{"formula": "stibnite Sb2S3", "sg": "Pnma", "case": "-1% uniaxial strain along [001]", "xc": "PBEsol0", "calculated min. direct gap [eV]": 2.711, "observed": "unstrained Sb2S3 (Pnma): smallest direct gap 1.72 eV (single crystal, direct, optical absorption)"}
{"formula": "monoclinic SnHfS2Se2", "sg": "No. 5", "xc": "PBEsol", "calculated min. direct gap [eV]": 0.589}